Simulation summary

- tetragonal KNa2AsS4 (space group #121): r²SCAN average volume per atom 26.0 Å³ per atom
- tetragonal Pd3PtAg2Ga2 (space group #107): r2SCAN+SOC DOS within ~0.4 eV of EF 0.274 states/eV per atom, energy of mixing ΔE_mix (reference states: Pt2AgGa and Pd2AgGa, both in space group P4/mmm) -5.255 meV/atom
- hexagonal CaZnAl (space group #189): r2SCAN+SOC DOS within ~0.2 eV of EF 0.406 states/eV per atom
- tetragonal Rb2CsTcO4 (space group #82): r2SCAN+D3(BJ) (remark: doubtful) hole conductivity effective mass (directional harmonic mean) 5.073 m0